First-principles data

Calculations on an O vacancy near the interface of SiO2 on Si(001) (model 3) (5.7 Å into the amorphous SiO2 from interface 1, total charge 0, reaction: Si-Si + a free H atom → Si• + H-Si, or a bridge of H) with r2SCAN+rVV10 (remark: one path at one site in one model; not checked against measurements) yield a relative energy of the transition state, referenced to the neutral site plus a free H atom of -0.16 eV and an energy of the final state relative to the neutral site alone and an isolated H atom of -1.85 eV.
With r2SCAN+rVV10, we obtain for a regular Si-N bond near the interface of Si3N4 on the polar faces of Al0.25Ga0.75N (1.1 Å into the amorphous Si3N4 from interface 2, the N face, (000-1), of Al0.25Ga0.75N against Si3N4, total charge 0, reaction: among the atoms of Si-N + a free H atom, a step that forms N-H) (remark: one path at one site in one model; a more direct path may be much lower; an end point may not be fully relaxed; more than one step, with one saddle converged; not checked against measurements) a relative energy of the transition state, referenced to the neutral site plus a free H atom of -0.46 eV.